{"formula": "HfMoRu₂P₂", "sg": "P2₁/m", "xc": "PBEsol", "formation energy [eV per atom]": -0.9}
{"formula": "LiLa₂Rh₂", "sg": "P4/mbm", "xc": "r2SCAN", "density [g/cm³]": 7.08, "energy above competing phases [meV/atom]": 108, "cohesive energy [eV/atom]": 4.61, "states at Fermi level [per eV per atom]": 0.60}
{"formula": "TbIrSi3", "sg": "I4mm", "case": "(100) surface", "xc": "r2SCAN", "work function [eV]": 4.3}
{"formula": "ReFeP", "sg": "Pnma", "xc": "r2SCAN", "density [g/cm³]": 13.01, "energy above competing phases [meV/atom]": 51, "cohesive energy [eV/atom]": 5.46, "states at Fermi level [per eV per atom]": 0.26}